Simulation summary

Within LAK ΔSCF on r2SCAN geometries, the O atom (of those within 4 Å) whose 1s level changes most at an O vacancy (charge +2) in amorphous mixed oxide of indium, gallium and zinc in the atomic proportions 5:1:6 (remark: not checked against measurements; a learned potential made the glass; some sites aren't minima in HSE06; some sites include a lasting rearrangement of the glass) is found to have an O 1s XPS BE shift variability between sites (1 SD, n = 28) of 0.46 eV.

Within HSE06 ΔSCF on r2SCAN geometries, the O atom (of those within 4 Å) whose 1s level changes most at an O vacancy holding one H (charge -1; with two electrons trapped on metals) in amorphous InGaO_x (In/Ga = 1/2) (remark: not checked against measurements; a learned potential made the glass; some sites may ionize in a larger cell; some sites aren't minima in HSE06; some sites include a lasting rearrangement of the glass; most sites are probably less stable than at charge +1) is found to have an O 1s XPS BE shift variability between sites (1 SD, n = 25) of 0.59 eV.